DFT results

formula; symmetry; system; method; remark; substitution energy [eV]
orthorhombic LaInO3; -; Ca(La), 1 out of 8; r2SCAN meta-GGA; -; 3.99
Cu6 Ga1 Zn1; P-6m2, no. 187; Si(Ga), 1 out of 6; DFT (PBEsol); -; 0.05
MgTaRh2; P4/mmm; W substituting for Ta, 1 in 8; PET-OMAD-S (machine-learned potential); -; 0.76
Pt1 S3 Se1 Ti1; P3m1, no. 156; P(S) (site 3 of 3), 1 out of 12; r2SCAN+D3(BJ)-ATM; -; 2.10
InGa5P5As; Cm; Se substituting for P (site 5 of 5), 1 in 15; r2SCAN meta-GGA; -; 0.62
As1 Ni1 Pt5; Pmmm, no. 47; Ga(As), 1 out of 4; PET-OMat-S (machine-learned potential); -; -0.50
N4 Nb1 Ta1 Ti2; I4/mmm, no. 139; S(N) (next to 1 Nb, 1 Ta and 4 Ti), 1 out of 20; TM; doubtful: it includes the strain energy of another functional's geometry; 2.22
MgRh2; Fd-3m; Ir substituting for Rh, 1 in 16; DFT (PBEsol); -; 0.09
In4Al2P3As3; Pmm2; Sn substituting for P (site 2 of 3), 1 in 6; r2SCAN meta-GGA; -; 2.19
P1 Pd3 Sr1; Pm, no. 6; C(P), 1 out of 6; r2SCAN meta-GGA; -; 3.28
As5 Ga6 Sb1; Pm, no. 6; In(Ga) (site 2 of 6), 1 out of 24; HSE06 hybrid DFT; -; 0.29
HfSnSe4; P-3m1; In substituting for Hf, 1 in 4; r2SCAN+rVV10; doubtful: it includes the strain energy of another functional's geometry; 3.92
Ag4 Ca1 Sr3; P4/mmm, no. 123; In(Ag), 1 out of 16; PET-OMat-S (machine-learned potential); -; -0.33
Cd2 Mg2 S1 Te3; Pm, no. 6; As(S), 1 out of 4; DFT (PBEsol); -; 2.34
Ag2 Ga5 Mg1; Pbam, no. 55; Zn(Ga) (site 2 of 3), 1 out of 20; DFT (PBEsol); -; 0.02
monoclinic AlNbO4; -; Au(Nb), 1 out of 6; DFT (PBEsol); doubtful: two programs disagree under PBEsol; 12.06
Ge3 Hf5; P6_3/mcm, no. 193; Nb(Hf) (8-fold site), 1 out of 20; HSE06 hybrid DFT; -; -0.18
Au1 Ge1 Zn1; F-43m, no. 216; Ag(Au), 1 out of 8; DFT (PBEsol); -; 0.75
BaSb2B2O7; R32; As substituting for Sb, 1 in 8; r2SCAN meta-GGA; -; -0.07
Sb2 Sn1 Te4; R-3m, no. 166; Na(Sn), 1 out of 4; SevenNet-l3i5 (machine-learned potential); doubtful: it includes the strain energy of another functional's geometry; -0.92
Cr4 Mo1 Nb1; F-43m, no. 216; Re(Mo), 1 out of 4; AM05; doubtful: it includes the strain energy of another functional's geometry; -0.16
Li3 O4 Ta1; P2/c, no. 13; Pt(Li) (site 3 of 3), 1 out of 12; DFT-LDA; doubtful: it includes the strain energy of another functional's geometry; 6.56
SrSnO3; R-3c; Sb substituting for Sn, 1 in 8; r2SCAN meta-GGA; doubtful; 1.74
Th3P4-type Th3Sb4; -; Te(Sb), 1 out of 16; N12; doubtful; -0.41